Q: What does r2SCAN ΔSCF on r2SCAN+rVV10 geometries give for an O atom (in C4H12NO3Si; bonded to H and O; donating an H bond to O) of the adsorbed product of the step O-SiMe2(NMe2)* + O3 → O-SiMe(NMe2)(CH2-OOOH)* (earlier: SiMe2(NMe2)2 binds at O-H and loses NMe2 as HNMe2) on α-cristobalite SiO2(101) with 4.9 single silanols per nm² (coverage 0.61 per nm²) (remark: not checked against measurements; the product may have lower forms)?
A: The initial-state O 1s CLS vs O bonded to O in O₃(g) is -0.94 eV.